Simulation summary

formula  space group  case  method  remark  result
NH2 adsorption complex on clean Pd(111)  -  molecular adsorption, coverage 0.95 nm⁻²  rev-vdW-DF2  the same calculation in r2SCAN+rVV10 missed its lab check  adsorption energy (negative if bound) -2.66 eV
amorphous InGaZnO4 (cooled at 3 K/ps)  -  In atom (bonded to 5 O at 2.06 to 2.31 Å) (the higher in coupling of 2 such), defect-free, quenched sample 5  r2SCAN meta-GGA  such values missed their lab check, which had only other elements; a learned potential made the glass  quadrupole coupling C_Q of ¹¹⁵In 319 MHz; field-gradient asymmetry η 0.47
SiCl4(a) → SiCl3(a) + Cl(a) on the Mo(321) facet  -  -  rev-vdW-DF2  further bonds break past the saddle  Si-Cl distance in the transition state (breaking bond) 2.17 Å; magnitude of the transition state's imaginary frequency (rigid slab) 61 cm-1; net Bader charge on the adsorbate in the transition state -0.42 e; zero-point correction to the forward barrier -0.03 eV
otherwise H-covered 4H-SiC(11-20)  -  reaction SiHCl(g) → SiHCl* (addition to dangling bonds; the Si atom bridges the two sites) at two bonded surface atoms (bare Si and bare C), surface cell area 1.07 nm²  r2SCAN+rVV10  not checked against measurements  reaction energy (from the separated reactants to the product) -2.98 eV
monoclinic HfO2  P21/c  Au on Hf's site, charge 0, spin 1/2, about C1 symmetry, nucleus: Hf with 7 O at 2.04 to 2.25 Å, 3.49 Å from the atom with the most spin  HSE06 hybrid DFT  this charge is never the stable one; the isotropic part lacks core polarization  principal ¹⁷⁷Hf hyperfine value (smallest in size) -4.74 MHz; principal ¹⁷⁷Hf hyperfine value (middle in size) -5.65 MHz; principal ¹⁷⁷Hf hyperfine value (largest in size) -5.91 MHz
Al-doped rutile TiO2 with 2 Al replacing Ti and 1 O vacancy per 16 formula units  -  lowest-energy ordering sampled, (110) thin film, 50% of the misfit with RuO2 accommodated elastically, Cm structure, undistorted rutile axes labeled so that a ≤ b  r2SCAN+rVV10  this method missed its lab check; the rutile cell can't hold a distortion that may lower it; for one orientation of the dopants; the cell is polar, so this may be a frozen ferroelectric's response; r2SCAN+rVV10 missed a lab check of how strain shifts anatase's soft mode; undoped rutile TiO2 comes out much too soft  soft-mode frequency along a 87 cm-1; soft-mode frequency along b 87 cm-1; soft-mode frequency along c 105 cm-1; soft-mode share of the ionic permittivity along a 0.31; soft-mode share of the ionic permittivity along b 0.31; soft-mode share of the ionic permittivity along c 0.23
low quartz (SiO2)  -  S–H complex (S(O)–H(i)), charge -1, C1 symmetry, atom: the defect's H, with 1 Si as neighbours  r2SCAN meta-GGA  -  on-site force constant (stiffest axis, with all other atoms held) 18.0 eV/Å²; on-site force constant (middle axis, with all other atoms held) 4.70 eV/Å²; on-site force constant (softest axis, with all other atoms held) 4.11 eV/Å²; harmonic zero-point energy with H less that with D 78 meV
(213)-oriented VAl3 surface  I4/mmm  outer planes as cut: V/Al/Al/Al at depths of 0.0/0.4/0.7/1.1 Å, axes: 3.8 × 3.8 × 8.3 Å  r2SCAN+rVV10//rev-vdW-DF2  not checked against measurements  work function 4.16 eV
Si2ON2  Cmc21  C on N's site, with the pure elements as reservoirs  HSE06 hybrid DFT  not checked against measurements  formation energy with Fermi level in mid gap 3.20 eV; most stable charge with Fermi level in mid gap -1 e; formation energy with Fermi level at valence band top (charge +1) 3.67 eV; formation energy with Fermi level at valence band top (charge 0) 3.82 eV; formation energy with Fermi level at valence band top (charge -1) 6.49 eV
amorphous In-Ga-Zn-O (In:Ga:Zn = 5:1:3)  -  O atom (neighbours In at 2.08 Å (which has 5 O), In at 2.16 Å (6 O), In at 2.19 Å (5 O), In at 2.33 Å (6 O); 2.54 Å from the defect) at an O vacancy (charge 0; the missing O was bonded to 3 In and 1 Zn; nearest metals Zn at 1.6 Å, In at 2.0 Å, In at 2.2 Å, In at 2.4 Å and In at 3.6 Å)  r2SCAN meta-GGA  such values missed their lab check; a learned potential made the glass; it may ionize in a larger cell; the sign means little, as η is near 1  quadrupole coupling C_Q of ¹⁷O 2.54 MHz; field-gradient asymmetry η 0.97
Si(100)-(2×1), with one Br on each dimer atom  -  one impact of a neutral 35 eV Ar atom, incident along the normal, aimed at a point 0.1 Å from the highest Si atom, on a line that passes 0.77 Å from Br 2.1 Å above the top and 0.10 Å from Si at the top, slab at 0 K, at the moment of the greatest force on the projectile  PBEsol on r2SCAN geometries  not checked against measurements; one trajectory, not a mean  potential energy (relative to the slab at rest and the projectile far away) 18.27 eV
gaseous GeMe3(dmae)  -  name: (2-dimethylaminoethoxy)trimethylgermane  binary-encounter-Bethe (BEB) theory on Hartree-Fock orbitals with an ωB97M-V threshold  not checked against measurements  total electron-impact ionization cross section at 10 eV 0.283 Å²; total electron-impact ionization cross section at 12 eV 0.869 Å²; total electron-impact ionization cross section at 15 eV 2.69 Å²; total electron-impact ionization cross section at 20 eV 8.27 Å²; total electron-impact ionization cross section at 30 eV 16.8 Å²; total electron-impact ionization cross section at 50 eV 24.2 Å²
amorphous Si3N4 with 4.3 NH2 and 4.3 NH per nm²  -  MoCl5 adsorbed on a full inhibitor layer of pivalic acid (bound by tBuCOOH + NH2* → C5H9O2* + NH3; 3.4 per nm²), less one molecule per cell,, 1.16 nm² cell  r2SCAN+rVV10  not checked against measurements; one patch of a glass that a learned potential made; the slab has a lower form  molecular adsorption energy (negative if bound) -1.14 eV
C2F4 adsorbed on bare Cu(111)  -  coverage 1.14 per nm², intact  rev-vdW-DF2  the same calculation in r2SCAN+rVV10 missed its lab check  adsorption energy (negative if bound) -0.26 eV
gaseous Al(OEt)  -  name: ethoxoaluminium  ωB97M-V//ωB97X-D3(BJ)  -  Al 3s share of the orbital emptied by vertical ionization 75 %; Al 3p share of the orbital emptied by vertical ionization 13 %; root-mean-square radius of the orbital emptied by vertical ionization 1.6 Å
the reaction Mo(NH2)F5* → MoF5* + NH2* on Mo/N-terminated β-Mo2N(001)  -  -  rev-vdW-DF2  -  Mo-N distance in the transition state (breaking bond) 2.39 Å; magnitude of the transition state's imaginary frequency (rigid slab) 131 cm-1; net Bader charge on the adsorbate in the transition state -1.60 e; zero-point correction to the forward barrier -0.02 eV